First-principles data

orthorhombic platinum monogermanide by r²SCAN, for the best-conducting or the mean polarisation (remark: above a zero of ε1 at 1.42 eV that is too damped to count) → energy of the lowest-lying plasmon mode for the most conducting or the mean polarization 19.13 eV
Mg<sub>31</sub>CoO<sub>32</sub> (R-3m) by r²SCAN+U → shear modulus G 133 GPa, Young's modulus E 315 GPa